Calculated properties

SbBr₅Cl₆ (space group P1̄) was studied in r2SCAN+rVV10, where its calculated smallest direct band-gap energy Eg,dir equals 1.74 eV and its calculated Eg^SOC equals 1.63 eV.